Computed values

monoclinic K$_2$SnBr$_4$ (C2/m, #12); HSE06; lattice parameter a: 14.86 Å; b-axis length: 4.359 Å; length of lattice vector c: 9.191 Å; density: 3.364 g/cm³; mean NN distance: 3.093 Å; cell angle beta (conventional cell): 121.1 degrees
trigonal NbWV$_2$S$_8$ (P3m1, #156), neutral O interstitial (O$_{i}$), 36-site supercell, all Δμ = 0 relative to the elemental phases; r²SCAN+rVV10 (remark: doubtful: it includes the strain energy of another functional's geometry); defect formation energy: -0.1 eV
hexagonal Zr$_6$AlAs$_2$ (P$\bar{6}$2m, #189); LAK; average DOS within approximately ±0.4 eV of the Fermi level: 0.395 states/eV per atom
monoclinic CuPd$_7$Ag$_{10}$ (Cm, #8), middle dopant pair; HSE06; average DOS within approximately ±0.4 eV of the Fermi level: 0.225 states/eV per atom
hexagonal VSn$_2$(0001) surface (P6$_2$22, #180), 12.1 Å thick film; PBEsol (remark: doubtful); magnetic moment: 0.1 μB per atom
monoclinic LaNiAl (P2$_1$/c, #14), Si at the Al position (Si$_{Al}$), site fraction 1/8; LDA; average DOS within approximately ±0.4 eV of the Fermi level: 0.622 states/eV per atom
Ca2CoNiO2 (I-42m); HISS; magnetic moment: 0.2 μB per atom
rhombohedral V$_{11}$W$_2$ (R$\bar{3}$m, #166); PBEsol; average DOS within approximately ±0.4 eV of the Fermi level: 0.975 states/eV per atom
rhombohedral YInSe$_2$ (R$\bar{3}$m, #166), neutral H interstitial (H$_{i}$), 28-site supercell, all Δμ = 0 relative to the elemental phases; BLYP (remark: doubtful: it includes the strain energy of another functional's geometry); defect formation energy: 1.5 eV
chalcopyrite BeGeN$_2$(110) surface, 5.9 Å thick film; PBEsol; electron affinity (EA): 4.0 eV
ZrCo2Al (Fm-3m), Pb substituting for Al, 1 in 8; r²SCAN+rVV10; substitutional energy: 1.6 eV
TaNbW2 (Fm-3m); MS1 (remark: doubtful: it includes the strain energy of another functional's geometry); enthalpy of formation: -0.1 eV/atom